## Si2 Ti1 (#70), freestanding 0.64 nm thick membrane with (001) surface orientation, made, thickness of 3 atomic layers, top surface covered by an ordered layer of adsorbed oxygen at 5.1 atoms nm⁻², lattice parameters ordered a < b < c
RPBE on rescaled r2SCAN geometries results
density of states at the Fermi energy per conductor atom: 0.521 states/(eV atom)

## ZrN (Fm-3m), randomly placed Si atoms on Zr sites, 2.9 per 100 lattice sites, or 6% of the Zr sites
LDA on PBEsol geometries results
DOS at E_F: 0.32 states/(eV atom)

## Rh1 Si1 (#198), freestanding 0.54 nm thick membrane with (111) surface orientation, made, 8-atomic-layer slab, asymmetrically terminated, top ending in Rh and truncated 0.81 Å above the next Si layer
PBEsol + non-self-consistent spin-orbit coupling on rescaled r2SCAN geometries results
DOS at E_F: 0.748 states/(eV atom)

## Al3Ti (I4/mmm), free-standing 0.46 nm diameter [100] nanowire, D022 structure, 4 atoms per repeat, as Al3Ti
PBEsol on rescaled r2SCAN geometries results
remark: functionals differ widely on its moments
DOS at E_F: 1.27 states/(eV atom)

## Ru (#194), freestanding 1.71 nm thick membrane with (0001) surface orientation, made, 8 layers of atoms, upper face decorated with ordered fluorine adatoms at an areal density of 7.9 nm⁻²
RPBE on rescaled r2SCAN geometries results
density of states at the Fermi energy per conductor atom: 0.998 states/(eV atom)

## Ir (#225), freestanding 1.09 nm thick membrane with (110) surface orientation, made, 8 layers of atoms, upper face decorated with ordered hydrogen adatoms at an areal density of 9.5 nm⁻²
RPBE on rescaled r2SCAN geometries results
density of states at the Fermi energy per conductor atom: 1.37 states/(eV atom)

## PtSi (Pnma), free-standing 0.18 nm thick (010) film, 1 atomic layer
PBEsol + non-self-consistent spin-orbit coupling on rescaled r2SCAN geometries results
remark: as cut, the layer is separate chains rather than a bonded sheet; partly reconstructed from the ideal cut
DOS at E_F: 0.517 states/(eV atom)

## Al3 Lu1 (#221), antisite mixing between the sublattices, S_LRO = 0.74, versus 1 for the ordered crystal and 0 for random site occupancy
DFT-PBEsol results
DOS at E_F: 0.43 states/(eV atom)
per-atom energy increase over the pristine crystal: 0.140 eV atom⁻¹

## Ca1 Si2 (#166), Ca randomly substituted for Si, c = 6.1/100 per lattice site, or 9% relative to Si sites only
DFT-PBEsol results
remark: the lattice partly rebuilt itself on relaxing; a cell changed shape, which a film might not allow
DOS at E_F: 0.28 states/(eV atom)

## Ni1 Si1 (#62), C randomly substituted for Si, c = 6.2/100 per lattice site, or 12% relative to Si sites only
r2SCAN on PBEsol geometries results
DOS at E_F: 0.29 states/(eV atom)

## Cu (#225), freestanding 1.86 nm thick membrane with (111) surface orientation, made, 9 layers of atoms, upper face decorated with ordered nitrogen adatoms at an areal density of 9 nm⁻²
PBEsol on rescaled r2SCAN geometries results
density of states at the Fermi energy per conductor atom: 0.331 states/(eV atom)

## Al2 Cu1 (#140), H atoms dispersed at random in the lattice interstices, 2.9 defects per 100 lattice sites
LDA on PBEsol geometries results
DOS at E_F: 0.32 states/(eV atom)

## Al3 Ru2 (#139), Ru randomly substituted for Al, c = 6.0/100 per lattice site, or 10% relative to Al sites only
DFT-PBEsol results
remark: run without spin, though such a defect may be magnetic
DOS at E_F: 0.53 states/(eV atom)

## N1 Ta1 (#187), free-standing [2-1-10] nanowire (d = 1.14 nm), 28 atoms per unit cell, composition Ta14N14
RPBE on rescaled r2SCAN geometries results
DOS at E_F: 0.309 states/(eV atom)

## Mo1 Si2 (#139), freestanding 0.59 nm thick membrane with (101) surface orientation, made, 6 atomic layers thick, terminated on each side by Si 0.99 Å above the next Mo plane before relaxation, ordered top-side F adsorption at 7.4×10¹⁴ atoms/cm²
PBEsol on rescaled r2SCAN geometries results
density of states at the Fermi energy per conductor atom: 0.337 states/(eV atom)

## Al1 Ru1 (#221), freestanding 1.05 nm thick membrane with (110) surface orientation, made, 5 layers of atoms, upper face decorated with ordered chlorine adatoms at an areal density of 7.9 nm⁻²
RPBE on rescaled r2SCAN geometries results
remark: functionals differ widely on its moments
density of states at the Fermi energy per conductor atom: 1.07 states/(eV atom)

## Ru2Si (Pnma), free-standing 0.44 nm thick (100) film, 10 atomic layers, both faces Ru-terminated and cut 0.18 Å above the next Si layer
RPBE on rescaled r2SCAN geometries results
remark: functionals differ widely on its moments
DOS at E_F: 1.13 states/(eV atom)

## Al1 Cu1 (#12), randomly distributed Al vacancies, c = 12.0/100 per lattice site, or 24% relative to Al sites only
r2SCAN on PBEsol geometries results
remark: the lattice partly rebuilt itself on relaxing; a cell changed shape, which a film might not allow; not fully relaxed
DOS at E_F: 0.25 states/(eV atom)

## Ag (Fm-3m), free-standing 1.19 nm thick (111) film, 5 atomic layers
DFT-r2SCAN results
DOS at E_F: 0.282 states/(eV atom)

## Rh (#225), freestanding 0.66 nm thick membrane with (111) surface orientation, made, thickness of 3 atomic planes
DFT-r2SCAN results
DOS at E_F: 1.48 states/(eV atom)

## structurally amorphous Rh35Si65, generated by melt quenching
LDA on PBEsol geometries results
remark: a learned potential made the glass
DOS at E_F: 0.32 states/(eV atom)

## C1 Ti1 (#225), randomly distributed Ti vacancies, c = 2.9/100 per lattice site, or 6% relative to Ti sites only
LDA on PBEsol geometries results
DOS at E_F: 0.27 states/(eV atom)

## Al1 Mo3 (#223), free-standing [111] nanowire (d = 0.42 nm), 8 atoms per unit cell, composition Al2Mo6
RPBE on rescaled r2SCAN geometries results
remark: partly reconstructed from the ideal cut; functionals differ widely on its moments; its moments gain little, and may vanish with more k-points
DOS at E_F: 0.482 states/(eV atom)

## NiAl (Pm-3m), randomly placed Al atoms on Ni sites, 2.8 per 100 lattice sites, or 6% of the Ni sites
DFT-PBEsol results
DOS at E_F: 0.36 states/(eV atom)